dissociative ionization of gaseous SeO2F into SeOF + O⁺ + 2 e⁻ by electron impact
functional: PBE0-D3(BJ)//ωB97X-D3(BJ)
remark: not checked against measurements
thermochemical threshold energy at 0 K: 16.29 eV

clean GaN(000-1)-2×2 with Ga adatoms, reaction In(CH3)3(g) → In(CH3)2* + CH3* (dissociative adsorption; In(CH3)2 goes to the N rest atom and CH3 to the Ga adatom) at an adatom and the nearest rest atom (bare Ga and bare N), 1.05 nm² cell
functional: rev-vdW-DF2//r2SCAN+rVV10
remark: not checked against measurements
adsorption energy before reaction (negative if bound): -1.94 eV
reaction energy (from the separated reactants to the product): -3.23 eV

a shorted capacitor of polar (Pca21) Hf0.5Zr0.5O2 (001) between Mo(110) electrodes, 8 cation planes thick, ordered alloy, bcc Mo strained to fit the film, abrupt single-domain model, polarization counted from cubic fluorite, with W in place of all the outermost cations and 1 O added for each outermost cation at its top interface, polarized toward the top interface
functional: r2SCAN+rVV10
remark: not checked against measurements
out-of-plane zero-field polarization of the structure in the film's middle (counted from cubic fluorite): 54.0 μC/cm²
electric displacement field in the film's middle: 53.3 μC/cm²
out-of-plane strain in the film's middle (relative to the bulk at the same in-plane lattice): -0.1 %
mean out-of-plane polar cation-anion offset in the bulk: 0.29 Å

reaction WCl5* + Si* → WCl4* + SiCl* on the W(110) surface
functional: harmonic transition-state theory on r2SCAN+rVV10//rev-vdW-DF2
remark: the same calculation in rev-vdW-DF2 missed its lab check on barriers; only an estimate, as no saddle converged
log10 of the backward rate constant in s⁻¹ (300 °C, per site at unit coverages): 3.2

the aqueous oxidation of the Ge-Ge bond of GeH2(GeH3)-GeH3 (a cluster model of germanium) by HO2⁻, 3 further explicit waters, etchant at 1 mol/L, one-step oxidation
functional: DLPNO-CCSD(T)/CBS//B3LYP-D4 plus ωB97M-V/SMD solvation
remark: this method missed its lab check
Gibbs energy of the reactant complex relative to the separated reactants (25 °C): 18.9 kJ/mol
Gibbs energy of the transition state relative to the separated reactants (2 Ge-O bonds form, Ge-Ge breaks, O-O breaks and H transfer, 25 °C): 114.1 kJ/mol
Gibbs energy of the product complex relative to the separated reactants (25 °C): -323.2 kJ/mol

the (10-11) twin boundary in WC-type TaN
functional: r²SCAN
radius of the largest interstitial hole, to the nearest nucleus: 2.07 Å

2H-AlN, interstitial C (C_i), charge -2, Cs symmetry, local vibrational mode: the highest of 2
functional: PBEsol at r2SCAN's lattice
harmonic wavenumber: 1142 cm-1

polar orthorhombic (Pca21) Hf0.5Zr0.5O2 with Gd on 12.5% of the cation sites and compensating vacancies on 3.12% of the O sites, film orientation (001), biaxial strain 0%, alloy model: one Hf14Zr14Gd4O62 SQS, domain state: single, tensor axes: 1 = long axis, 3 = P direction from the fluorite reference
functional: LDA
remark: not checked against measurements
elastic constant C44: 73 GPa
elastic constant C55: 70 GPa
elastic constant C66: 100 GPa